Simulation summary

| compound | space group | case | method | remark | heat of formation [eV per atom] | lab value |
|---|---|---|---|---|---|---|
| La₅P₄Sb | Immm, no. 71 | - | PET-OMat-S (machine-learned potential) | - | -1.5 | - |
| As₄La₅Sb | Immm, no. 71 | - | r²SCAN | - | -1.8 | - |
| FeHf₂P₂Pd | P4̄m2, no. 115 | - | HSE | - | -0.7 | - |
| Rh₂Ta | Cmcm, no. 63 | - | OFR2 | doubtful: it includes the strain energy of another functional's geometry | -0.5 | - |
| ZrCoSi3 | Cmmm | - | r²SCAN | - | -0.6 | - |
| CdK₂Sb₂Sr | P4̄m2, no. 115 | - | r²SCAN | - | -0.8 | - |
| Br₆CsI | P1̄, no. 2 | started as P1 | TM | - | -0.8 | - |
| CdPb₂SnTe₄ | Cccm, no. 66 | - | r²SCAN | - | -0.4 | - |
| Cu₂GeTe₃ | Imm2, no. 44 | - | DFT-LDA | - | 0.1 | Cu2GeTe3 (phase not stated): formation enthalpy = -92 kJ/mol (298 K, EMF) |
| Pd₂Ru₃Sc₆ | Immm, no. 71 | - | GGA-PBEsol | - | -0.6 | - |
| S₃SnSr | Pm3̄m, no. 221 | - | GGA-PBEsol | - | -0.9 | - |
| TiPt2Se4Te2 | Cm | - | MACE-MPA-0 (machine-learned potential) | doubtful: it includes the strain energy of another functional's geometry | -0.5 | - |